Simulation summary

Y4As3Sb (Cmmm), Te substituting for As (site 1 of 2), 1 in 12 by DFT (PBEsol) → mean density of states in a window of roughly ±0.4 eV centred on EF 0.152 states/eV per atom
Nb₃MnSe₆ (P6₃22), S dopant on a Se site, 1 of 24 replaced by hybrid DFT (HSE06) → substitution energy E_sub -0.40 eV
SnGe₂ (I4₁/amd) by MACE-MPA-0 (machine-learned potential) → ΔEf 0.06 eV atom⁻¹
Hf₂ZrIr₉ (P4/mmm), Ta dopant on a Hf site, 1 of 4 replaced by SOGGA → substitution energy E_sub 0.28 eV
ThN, (001) film, about 13 Å thick, with Zr for the outermost Th by HISS → mean density of states in a window of roughly ±0.2 eV centred on EF 0.324 states/eV per atom
MgInCl₃ (Pm3̄m), Se dopant on a Cl site, 1 of 24 replaced by DFT (r2SCAN) (remark: doubtful: the cell's symmetry or starting geometry may have kept it from a lower structure) → average nearest-neighbor distance at the 2-coordinate dopant site 2.678 angstrom, volume change per atom 1.007 %
K2IrF6 (P-3m1), neutral F vacancy, 27-atom cell by hybrid DFT (HSE06) (remark: doubtful) → calculated largest energy gap near the Fermi level 1.761 eV
AgGaSTe (Cc) by DFT (LDA) → directional harmonic mean hole mass ⟨1/mh*⟩⁻¹ 0.134 m_e
ordered Mg₀.₂₅Cd₀.₅Hg₀.₂₅Te(112̄0) slab (P3m1), film 9.2 angstroms in thickness by DFT (PBEsol) → valence band maximum below the vacuum level 5.42 eV
LiAgIn₄Se₆I₂ (P1) by DFT (PBEsol) (remark: doubtful) → directional harmonic mean hole mass ⟨1/mh*⟩⁻¹ 0.445 m_e
alpha-BiI (C2/m), Sn substituting for Bi (site 2 of 4), 6.25% Sn by mTASK → total spin magnetic moment of the cell 1 μB, largest atomic spin magnetic moment 0.311 μB
Ni₃Cu₄ (C2/m) by PET-OMat-S (machine-learned potential) → ΔEf 0.01 eV atom⁻¹
CdI2-type silicon disulfide by vdW-DF-cx → calculated largest energy gap near the Fermi level 1.391 eV, calculated energy gap between occupied and unoccupied states 1.391 eV
Sc2PdCu (P4/mmm), (110) surface, 6.9 Å film by hybrid DFT (HSE06) (remark: doubtful: it includes the strain energy of another functional's geometry) → E_surf 1.29 J m-2
HfZr₂C₃ (I4/mmm), O dopant on a C site (next to 4 Hf and 2 Zr), 1 of 15 replaced by SevenNet-0 (machine-learned potential) → substitution energy E_sub -4.26 eV
CoAgAl(110) slab (I4mm), film 8.2 angstroms in thickness by DFT (r2SCAN) → E_surf 1.69 J m-2
TaWV₂S₈ (Pmm2) by TM → mean density of states in a window of roughly ±0.4 eV centred on EF 0.420 states/eV per atom, spin polarization around the Fermi energy -14.42 %, largest atomic spin magnetic moment 1.142 μB
HfSeTe (Cm), neutral Hf vacancy (next to 4 Se and 2 Te), 27-atom cell, from the pure elements by rVV10 → formation enthalpy 4.86 eV
YAlCO (P63mc), (11-20) surface, 8.6 Å film by DFT (PBEsol) → electron affinity (EA) 2.29 eV
ScAu3O6 (P-1), Pt substituting for Au (site 1 of 3), 1 in 9 by DFT (PBEsol) → total spin magnetic moment of the cell 1 μB, largest atomic spin magnetic moment 0.339 μB
Pt₆AgIn (P4/mmm), Li dopant on an Ag site, 1 of 4 replaced by DFT (PBEsol) → mean density of states in a window of roughly ±0.4 eV centred on EF 0.800 states/eV per atom
LaIn₃Bi₂ (C2/c) by DFT (PBEsol) → ΔEf -0.34 eV atom⁻¹
CsC₂N₅ (C2/c) by SevenNet-0+D3(BJ) (machine-learned potential) → lowest Γ-point phonon frequency excluding acoustic modes (imaginary reported as negative) -49.45 cm^-1
Ag₂SnSbTe₄ (P2/m) by HSE03 → mean density of states in a window of roughly ±0.4 eV centred on EF 0.246 states/eV per atom
Ag₂Te₂Se (P1̄), P dopant on a Te site, 1 of 14 replaced by DFT (r2SCAN) → substitution energy E_sub 0.54 eV
Ti2RuSi2 (P4/mbm) by r2SCAN+rVV10 → mean density of states in a window of roughly ±0.2 eV centred on EF 0.555 states/eV per atom
MgBi₂Te₄ (R3̄m), 2D form, thickness 1 layer by rev-vdW-DF2 → calculated lowest direct band-gap energy E_dir 1.394 eV
Pt₄In₇Fe (Immm), closely spaced dopants by DFT (r2SCAN) (remark: doubtful: the run may have ended in a false, metastable or unconverged electronic or spin state) → pair binding energy (negative = bound) -0.087 eV
YIr₄Ga₆(001) slab (I4̄2m), film 4.6 angstroms in thickness by MS0 → work function Φ 4.79 eV
HfTi₅In₆(001) slab (Immm), film 6.3 angstroms in thickness by DFT (r2SCAN) → E_surf 1.39 J m-2
Ti₂RhCuAl₈ (P4/mmm) by r2SCAN+SOC → mean density of states in a window of roughly ±0.4 eV centred on EF 0.495 states/eV per atom
Al2Si2O7 (C2/m), (010) surface, 12.2 Å film by vdW-DF3-opt2 → electron affinity (EA) 3.19 eV